Calculated properties

W(100) surface carrying 20.0 adsorbed fluorine atoms per nm², with no termination before adsorption, A = 0.80 nm² per surface cell
functional: r²SCAN+rVV10
remark: a rebuilt layer, which a real surface needn't reach; r2SCAN+rVV10's magnetism here may be an artefact
mean Bader charge (added F bonded to 2 W): -0.68 e
mean F-W bond length (added F bonded to 2 W): 2.110 Å

GaAlAs₂ (P-4m2) at a substitutional O doping level of 1.4×10²¹/cm³ (6.25% of As positions), ordered alloy, periodic array of neutral dopants, at the undoped r2SCAN lattice, site symmetry mm2, no spin-orbit coupling
functional: LAK on r²SCAN geometries
remark: not checked against measurements; another form is close in energy, and other methods may prefer it
calculated mean energy of the minority-spin impurity band in the gap (above the valence band edge): 1.74 eV
calculated bottom of the minority-spin impurity band in the gap (above the valence band edge): 1.29 eV
calculated top of the minority-spin impurity band in the gap (above the valence band edge): 1.89 eV
filling of the minority-spin impurity band in the gap: 0.0 %
share on O of the minority-spin impurity band in the gap: 7 %
share on O's neighbors of the minority-spin impurity band in the gap: 43 %

the gas-phase reaction LaCp2(OSiMe3) → LaCp2 + OSiMe3
functional: PBE0-D3(BJ)
remark: not checked against measurements
reaction entropy at 298 K and 1 bar: 172 J/(mol K)

transition state of the gas-phase ligand exchange MoCp2Cl2 + AlH3 → MoHCpCl2 + AlH2Cp, singlet channel, step 1 out of 2
functional: ωB97X-D3(BJ)
Mo-C distance (bond that the reaction breaks): 2.22 Å
Mo-C Mayer bond order (bond that the reaction breaks): 1.99
Al-H distance (bond that the reaction breaks): 1.57 Å
Al-H Mayer bond order (bond that the reaction breaks): 0.81
Mo-H distance (bond that the reaction forms): 2.62 Å
Mo-H Mayer bond order (bond that the reaction forms): 0.14

adsorbate-free Co (0001) facet, C atom (in C6H14N; bonded to H, N and 2 C; one of 2 alike) of the adsorbed product of the step SiH3(NiPr2) → SiH3* + NiPr2*, surface concentration Γ = 1.19 nm⁻²
functional: r²SCAN ΔSCF on r²SCAN+rVV10 geometries
remark: its lab check passed, but had no case like this; the product may have lower forms
core-level C 1s binding energy (from the Fermi level, calibrated to one measured line): 285.19 eV

bare anatase TiO₂(101) surface, reaction Ti(acnac)* + Hacnac(g) → Ti(acnac)2* + H* (on O) (acnac = 4-iminopent-2-en-2-olate) at a top Ti atom (originally bonded to 5 O), A = 1.55 nm² per surface cell
functional: ωB97M-V//r²SCAN+rVV10
remark: not checked against measurements; a state may be metastable; crowded by its periodic images; the last uptake includes an O atom's return to its site
reaction energy of the ligand's uptake: -0.43 eV

interstitial H near the interface of amorphous La2O3 on amorphous SiO2, 3.5 Å into the amorphous SiO2 from interface 2, bonded to 1 O at charge +1, bonded to 1 Si at charge -1
functional: HSE06
remark: one site in one model; includes a wider rearrangement of the stack; its depth differs with its charge; this method missed its lab check
effective correlation energy U (charge 0): -3.15 eV

cubic BP, C interstitial (Cᵢ)
functional: r²SCAN with HSE06 band edges
remark: a lower state may be missing; unreliable, as a larger cell changes the relaxation energy greatly
relaxation energy (hole capture at charge 0): 0.22 eV

CO adsorbed on Al/Rh-terminated RhAl(110) precovered with 5.9 Al(CH3) per nm², 1.01 nm² cell
functional: RPBE//rev-vdW-DF2
remark: the same calculation in rev-vdW-DF2 missed its lab check on clean surfaces; the layer rearranges into a higher form than its reference, and a lower one may exist
adsorption energy (negative if bound): -0.37 eV
change in adsorption energy from the clean surface (positive if weaker): 1.15 eV

PtCoO2 (space group R-3m), delafossite structure, in shear on (0001) along [0-110], other stresses relaxed
functional: PBEsol
remark: the same calculation in r2SCAN missed its lab check
ideal shear strength (first peak of the true stress): 32.0 GPa

a-InGaZnO (In:Ga:Zn = 1:4:1), O atom (bonded to 1 In and 2 Ga; 3.08 Å from the defect) at an O vacancy (charge +2; the missing O was bonded to 3 Ga; nearest metals Ga at 2.3 Å, Ga at 2.3 Å, Ga at 2.9 Å, Zn at 3.0 Å and Ga at 3.0 Å)
functional: HSE06 on r²SCAN geometries
remark: such values missed their lab check; a learned potential made the glass; includes a lasting rearrangement of the glass
quadrupole coupling C_Q of ¹⁷O: 6.03 MHz

α-cristobalite SiO₂(101) surface with 4.9 single silanol groups per nm², O atom (in a molecule with no bond to the surface; bonded to C and Sb; accepting an H bond from O; one of 3 alike) of intact adsorbed Sb(OEt)3, surface concentration Γ = 0.61 nm⁻²
functional: r²SCAN ΔSCF on r²SCAN+rVV10 geometries
remark: its lab check passed, but had no case like this
initial-state part of the O 1s shift (relative to the substrate's own line): -0.12 eV

OH on the (321) surface of molybdenum precovered with 3.6 N(CH₃)₂ species per nm², lateral cell area: 1.11 nm²
functional: optB88-vdW//rev-vdW-DF2
remark: the same calculation in rev-vdW-DF2 missed its lab check on clean surfaces
formation energy (against H2O(g) and H2(g)): -1.55 eV
change in adsorption energy from the clean surface (positive if weaker): 0.31 eV

Ir(111) (clean surface), ordered monolayer of the phosphonic acid C12H24F3O3P (R-PO(OH)2 → RPO3H* + ½ H2, R = 12,12,12-trifluorododecyl), coverage 3.93 molecules nm⁻², 1 per surface cell
functional: r²SCAN+rVV10 on rev-vdW-DF2 geometries
remark: not checked against measurements; a thicker slab probably binds a little more strongly
reaction energy per molecule (from the uncoated surface and the gas, negative if favourable): -2.52 eV

first transition state in the aqueous oxidation of the Si-Si bond of SiH2(OH)-SiH3 (a cluster model of silicon) by H2O2 with HCl, 3 further explicit waters, etchant at 1 mol/L, its parts already together, multistep oxidation; at this point: Si-O forms and H transfer
functional: ωB97M-V/SMD//B3LYP-D4
Si-Si Wiberg bond order (bond to the leaving group): 0.98
intrinsic atomic orbital charge on the central Si: 0.81 e
intrinsic atomic orbital charge on the leaving Si: 0.35 e
Si-O Wiberg bond order (forming bond): 0.11

the aqueous oxidation of the Si-Si bond of SiH(SiH3)F-SiH3 (a cluster model of silicon) by H2O2 with HF, 3 further explicit waters, etchant at 1 mol/L, its parts already together, multistep oxidation
functional: LC-ωPBE-D3(BJ)/SMD//B3LYP-D4
remark: this method missed its lab check; in ωB97M-V/SMD it lies below a neighboring minimum, so is no barrier from that side
Gibbs energy of the first transition state relative to the separated reactants (Si-O forms and H transfer, 25 °C): 38.2 kJ/mol

Si2 Zr1 (space group Cmcm, orthorhombic), migration of the B interstitial, in its equilibrium configuration B kicks out a host Si atom and occupies its site
functional: PBEsol on rescaled r²SCAN geometries
remark: not checked against measurements; an unconverged hop may be higher
migration barrier for diffusion within the (010) plane (without zero-point energy): 1.23 eV
migration barrier for diffusion within the (010) plane (with zero-point energy from r2SCAN): 1.22 eV

zinc-blende GaAs (space group F-43m), Mo on Ga's site, net spin 1 μB at charge 0 and 0 μB at charge -1
functional: DD-r²SCAN + one-dimensional multiphonon theory with HSE06 coupling
remark: the spin is unsure; other routes probably dominate; depends on where the coupling is taken; such values missed their lab check badly, and real capture can be far faster
direct multiphonon capture cross-section at 300 K (electron capture at charge 0): 1.9e-20 cm²

a-In-Ga-Zn-O (In:Ga:Zn = 4:2:3) containing an H_i defect, model 6 (168 atoms/cell)
functional: r²SCAN + transition-state theory
remark: a learned potential made the glass; the activation energy is too high, to judge by measurements
log10 of the diffusivity's Arrhenius prefactor in cm²/s (charge +1, 100 to 400 °C): -1.2

bimolecular oxidative-addition reaction between CoCl₂(g) and N₂H₄(g) producing Co(NH₂)₂Cl₂(g)
functional: CCSD(T)//ωB97X-D3(BJ)
remark: the same calculation in ωB97M-V missed its lab check on transition metals' reaction enthalpies; a large T1 diagnostic; a ground state's spin is unsure
reaction enthalpy at 298 K: 40.3 kJ/mol

a-HfF₄, top Hf atom (originally bonded to 6 F) carrying 2 Me2amd (the surface has 2 F fewer; Me2amd = N,N'-dimethylacetamidinate), A = 1.39 nm² per surface cell
functional: r²SCAN+rVV10
remark: a state may be metastable; one site of one small amorphous model
Bader charge of the Hf atom: 2.71 e
total Bader charge of the ligands: -0.96 e
outward displacement of the Hf atom: 0.36 Å
length of the Hf atom's shortest bond to the surface: 2.10 Å
number of the Hf atom's remaining bonds to the surface: 4

layered hexagonal (held flat) GaN with Sr on 8.33% of the cation sites and Hf on 8.33% of the cation sites, stress-free, one quasi-random Ga40Sr4Hf4N48 cell
functional: LDA
remark: not checked against measurements
energy relative to the wurtzite phase: 368.2 meV per formula unit

AlN (wurtzite), Fe content 8.33% of cation sites, cell and ions relaxed to zero stress, single Al₄₄Fe₄N₄₈ SQS cell
functional: r²SCAN+rVV10
effective coordination number of Al: 4.0
mean bond length of Al: 1.890 Å
effective coordination number of Fe: 4.0
mean bond length of Fe: 1.960 Å
effective coordination number of N: 4.0
mean bond length of N: 1.895 Å

a-HfOF₂, reaction Hf(HCOO)3* + F* → Hf vacancy + HfF(HCOO)3(g) at a top Hf atom (originally bonded to 6 F), A = 1.39 nm² per surface cell
functional: HSE06-D3(BJ)//r²SCAN+rVV10
remark: not checked against measurements; one site of one small amorphous model
desorption energy of the etch product: 3.86 eV

initially bare monoclinic HfO2(-111), then modified (O replaced by S: 3.1 per nm²), recoil ejection of HfS from the surface, kick along the outward normal to the group HfS as a whole with ligands that it shared with its neighbours, which has 4 Hf-O, 1 Hf-S and 1 S-Hf bonds to the surface and whose Hf lies 1.48 Å below the highest atom, 1.31 nm² cell at 0 K
functional: r²SCAN+rVV10 on r²SCAN geometries
remark: not checked against measurements
frozen-atom removal energy (to take neutral HfS far away with every atom frozen): 18.13 eV

reaction Hf(NH2)Cp2* → Hf(NH2)(Cp)* + (Cp)* on Hf/N-terminated HfN(100)
functional: harmonic transition-state theory on rev-vdW-DF2
remark: this method missed its lab check on barriers
log10 of the forward rate constant in s⁻¹ (200 °C): 11.5
log10 of the forward rate constant in s⁻¹ (300 °C): 11.7
log10 of the forward rate constant in s⁻¹ (400 °C): 11.9
log10 of the backward rate constant in s⁻¹ (300 °C, per site at unit coverages): 7.3

Al1 P1 (space group F4̄3m, cubic), [111] tensile deformation with full transverse and shear relaxation
functional: r²SCAN
remark: not checked against measurements
engineering tensile strain at the peak stress: 17.5 %

otherwise H-terminated Si₀.₂₅Ge₀.₇₅(001)-(2×1), coherently strained to Si (−3.0% strain), reaction Ge2H6(g) → GeH3* + GeH3* (dissociative adsorption) at the two atoms of one dimer (bare Si and bare Si), lateral cell area of 2.36 nm²
functional: transition-state theory on RPBE//r²SCAN+rVV10
remark: r2SCAN+rVV10 missed its lab check on barriers; a lower path may exist; one random arrangement of the alloy
log10 of the rate of crossing the barrier in s⁻¹ (from the gas at 1 Torr, per free site, 300 °C): -8.3
log10 of the rate of crossing the barrier in s⁻¹ (from the gas at 1 Torr, per free site, 400 °C): -6.9
log10 of the rate of crossing the barrier in s⁻¹ (from the gas at 1 Torr, per free site, 500 °C): -5.8

Ag at the coincidence interface of Ir(111) with Si-terminated 3C-SiC(111), one solute atom per 0.77 nm², matched at 4:3 surface cells, rotated by 30°, SiC strained by 1.9% and 1.9%
functional: PBEsol
remark: not checked against measurements; an idealized interface, with no sites tried inside the SiC
segregation energy from a substitutional site in bulk Ir (negative if bound) (most stable site): -0.79 eV

a shorted capacitor of wurtzite AlN (0001) between Ti-ended TiN(111) electrodes, 8 cation planes thick, rock-salt TiN strained to fit the film, abrupt single-domain model, with 1 N added for each outermost cation at its top interface, polarized toward the top interface
functional: PBEsol with a finer k-mesh on r²SCAN+rVV10 geometries
remark: the same calculation in HSE06 missed its lab check
electron barrier (interface that the polarization points away from): 1.87 eV
electron barrier (interface that the polarization points toward): 2.72 eV
hole barrier (interface that the polarization points away from): 2.37 eV
hole barrier (interface that the polarization points toward): 1.53 eV

nitrogen on the oxygen site with added fluorine near the interface of a-Al₂O₃ on a-InGaZnO₄, at a depth of 6.5 Å in amorphous InGaZnO₄ from interface 1
functional: HSE06
remark: one site in one model; includes a wider rearrangement of the stack; its depth differs with its charge; not checked against measurements
binding energy (positive if bound) relative to interstitial F 6.3 Å into the amorphous InGaZnO4 (Fermi level at the CBM of amorphous InGaZnO4): 0.30 eV

MgZnO2 (Pmc21) with Sb on 3.12% of the Zn sites (6.6×10²⁰ cm⁻³), ordered alloy, periodic array of neutral dopants, at the undoped r2SCAN lattice, site symmetry m, no spin-orbit coupling
functional: r²SCAN
remark: the same calculation in HSE06 missed its lab check; another form is close in energy, and other methods may prefer it
calculated change in the band gap (undoped host with as many electrons in jellium): -0.014 eV
rise of the absorption edge (undoped host with as many electrons in jellium): 0.747 eV
optical effective mass (undoped host with as many electrons in jellium): 0.438 m_e
unscreened plasma energy (undoped host with as many electrons in jellium): 1.44 eV